DFT results

When a neutral Mg atom on Ga's site in H-terminated GaN(0001) (0.75 ML H coverage, 1.05 nm² surface cell) is calculated with r2SCAN+rVV10 (remark: this method missed its lab check; the polar slab has an unscreened field), the segregation energy from the fifth atomic layer to the top atomic layer (a threefold site) (negative if favourable) is -0.33 eV and the segregation energy, E(atomic layer 3) − E(atomic layer 5) is 0.05 eV.